Calculated properties

The (110) surface of PdCrSbO6 (P42nm) was studied in r2SCAN+U, where its surface energy equals 1.14 J/m2.

BiO$_{3}$Rb$_{3}$ (P2$_{1}$3) was studied in r2SCAN with independent particles and HSE06's gap, at long wavelengths, where its long-wave birefringence by independent particles equals 0.000 and its long-wave refractive index by independent particles equals 1.79.

Within DFT-HSE06, Bi$_{4}$STe$_{5}$ (R$\bar{3}$m) is found to have a calculated least direct gap of 0.70 eV.

Within DFT-PBEsol, Co$_{3}$Mn$_{2}$Si (P6$_{3}$/mmc) is found to have a calculated band gap of 0.00 eV.

MnCo2Al4 (R-3m) was studied in r2SCAN, for the best-conducting or the mean polarisation (remark: above a zero of ε1 at 1.63 eV that is too damped to count), where its energy of the lowest plasmon for the best-conducting or the mean polarisation equals 18.07 eV.

HfLa$_{4}$N$_{5}$ (C2/m) was studied in DFT-r2SCAN, where its contrast of the reflectance between polarisations at 633 nm equals 3 points, its mean ε2 of the transitions between bands from 800 to 2500 nm equals 0.96, its mean absorption of a small sphere in water from 700 to 1350 nm equals 16.4 μm² per μm³ and its mean absorption of a small sphere in water from 400 to 700 nm equals 8.3 μm² per μm³.

Within DFT-r2SCAN, Ir$_{4}$Si$_{10}$Y$_{5}$ (P4/mbm) is found to have a spin polarisation of the current, negative for the minority spin of 0.00 %, a lowest plasma frequency of any direction of 2.02 eV, a highest plasma frequency of any direction of 4.07 eV, a resistivity times mean free path of 25.3 10⁻¹⁶ Ω m², a resistivity times mean free path, along the best axis of 13.3 10⁻¹⁶ Ω m² and a resistivity times mean free path, along the worst axis of 45.8 10⁻¹⁶ Ω m².

Within DFT-r2SCAN, SrGa2 (P6/mmm) is found to have a magnetic moment of 0.00 μB/atom.

O$_{5}$SnTi$_{2}$ (Pmmn) was studied in DFT-HSE06, where its volume equals 13.5 Å³/atom.

HT-GePtTi was studied in DFT-r2SCAN, where its volume equals 15.6 Å³/atom.

Within DFT-r2SCAN, DyNi4Si (No. 65) is found to have a shear modulus of 79 GPa and a Young's modulus of 206 GPa.

Within DFT-HSE06, FO$_{7}$Ta$_{3}$ (Cmm2) is found to have a calculated least direct gap of 4.63 eV.

O$_{4}$TiZn$_{2}$ (Fd$\bar{3}$m) (temperature: 300, mass of: Zn, mass: 50.9) was studied in Boltzmann equation in PET-MAD, on a structure that the potential relaxed and DFT didn't, with Zn's mass set to 50.9, where its mean lattice thermal conductivity at 300 K by the Boltzmann equation in a learned potential, with one element's mass changed equals 10.00 W/(m K), its lattice thermal conductivity in its best direction at 300 K by the Boltzmann equation in a learned potential, with one element's mass changed equals 10.00 W/(m K), its lattice thermal conductivity in its worst direction at 300 K by the Boltzmann equation in a learned potential, with one element's mass changed equals 10.00 W/(m K), its ratio of the best direction's lattice thermal conductivity to the worst's at 300 K by the Boltzmann equation in a learned potential, with one element's mass changed equals 1.00, its mean lattice thermal conductivity with one isotope of each element at 300 K by the Boltzmann equation in a learned potential, with one element's mass changed equals 10.10 W/(m K) and its mean width of the phonons, as a share of their frequency, at 300 K by the Boltzmann equation in a learned potential, with one element's mass changed equals 3.24 %.

Within DFT-r2SCAN, HfIn$_{2}$S$_{3}$ (P2$_{1}$/m) is found to have a formation energy of -1.11 eV/atom.

Within r2SCAN+U, MnO$_{3}$Te (Pnma) is found to have a calculated least direct gap of 3.29 eV and a calculated band gap with spin-orbit coupling of 3.10 eV.

Ag$_{2}$Pd$_{5}$Sb (I4/mmm) was studied in r2SCAN, from the optical spectrum, where its plasma energy of the free electrons equals 4.53 eV.

Within DFT-r2SCAN, B11 AuTi is found to have a bulk modulus of 156 GPa.

CsCeCuS3 (Cmcm) was studied in r2SCAN+rVV10, where its bulk modulus equals 37 GPa.

Within DFT-r2SCAN, the Ba$_{2}$O$_{6}$OsPr (100) surface (C2/m) is found to have a surface energy of 1.06 J/m2.

Within DFT-r2SCAN, Ag$_{3}$InSr$_{2}$ (Cm) is found to have a shear modulus of 14 GPa and a Young's modulus of 37 GPa.

CuGaTe$_{4}$Zn$_{2}$ (I$\bar{4}$2m) was studied in strained cells' levels (r2SCAN, without spin-orbit coupling), where its holes' deformation potential equals 2.1 eV.

Mo$_{2}$O$_{6}$Sc (P2$_{1}$/c) was studied in DFT-HSE06, where its calculated band gap equals 0.61 eV.

spinel Ga$_{2}$O$_{4}$Zn was studied in DFT-r2SCAN, where its mean linear thermal expansion at 300 K in the full quasi-harmonic approximation by r2SCAN equals 6.9 10⁻⁶/K, its share of the positive part of the expansion at 300 K that modes with a negative Grüneisen parameter cancel, by r2SCAN equals 0.00 % and its mismatch of the mean linear thermal expansion from 300 to 1000 K with 11 × 10⁻⁶/K by r2SCAN equals 2.74 10⁻⁶/K.

Within Boltzmann equation in r2SCAN, columbite-type MgNb$_{2}$O$_{6}$ is found to have a share of the lattice thermal conductivity that is tunnelling between modes at 600 K by the Boltzmann equation in r2SCAN of 26.68 %, a ratio of the best direction's lattice thermal conductivity to the worst's at 600 K by the Boltzmann equation in r2SCAN of 1.59, a lattice thermal conductivity in its worst direction at 600 K by the Boltzmann equation in r2SCAN of 2.72 W/(m K), a mean width of the phonons, as a share of their frequency, at 600 K by the Boltzmann equation in r2SCAN of 3.90 % and a mean lattice thermal conductivity in r2SCAN at 600 K of 3.33 W/(m K).